ordered In0.125Al0.875N [Cm], scandium substitutional on indium, ordered structure, atoms exchanged with the bulk elements; HSE06 hybrid DFT (remark: a hybrid suits this metal reservoir poorly; not checked against measurements); energy of defect formation with the Fermi level at the gap centre -3.67 eV; stable charge state q at midgap EF 0.00 e; formation energy (charge 0, Fermi level at VBM) -3.67 eV
ordered In0.5Al0.5P [P-4m2], silicon interstitial, chemical potentials referenced to the elemental phases; HSE06 hybrid DFT (remark: a lower state may be missing; not checked against measurements); energy of defect formation with the Fermi level at the gap centre 3.77 eV; stable charge state q at midgap EF 2 e; formation energy (charge +3, Fermi level at VBM) 1.24 eV; formation energy (charge +2, Fermi level at VBM) 1.51 eV; formation energy (charge 0, Fermi level at VBM) 3.85 eV; formation energy (charge -1, Fermi level at VBM) 5.93 eV
B-diniobium pentoxide, strontium substitutional on niobium, chemical potentials referenced to the elemental phases; HSE06 hybrid DFT (remark: a hybrid suits this metal reservoir poorly; not checked against measurements); energy of defect formation with the Fermi level at the gap centre 5.11 eV; stable charge state q at midgap EF -3 e; formation energy (charge +3, Fermi level at VBM) 1.84 eV; formation energy (charge +1, Fermi level at VBM) 4.17 eV; formation energy (charge 0, Fermi level at VBM) 5.76 eV; formation energy (charge -1, Fermi level at VBM) 7.47 eV
InAl3P4 [P-43m], Sn on In's site, an ordered alloy, with the pure elements as reservoirs; r2SCAN with HSE06 band edges (remark: not checked against measurements); energy of defect formation with the Fermi level at the gap centre 0.61 eV; stable charge state q at midgap EF 1 e